Computed values

Task: estimate the DFT-r2SCAN result for GaN (space group P6$_3$mc) (wurtzite, uniaxial strain perpendicular to the (11-20) plane, in-plane lattice parameters fixed).
Answer: distance between the Ga-N neighbours that the load stretches most (at 15% tensile strain) 2.116 Å, distance between the Ga-N neighbours that the load stretches most (at 18% tensile strain) 2.157 Å, distance between the Ga-N neighbours that the load stretches most (at 21% tensile strain) 2.204 Å, distance between the Ga-N neighbours that the load stretches most (at 24% tensile strain) 2.252 Å, distance between the Ga-N neighbours that the load stretches most (at 27% tensile strain) 2.300 Å and distance between the Ga-N neighbours that the load stretches most (at 30% tensile strain) 2.353 Å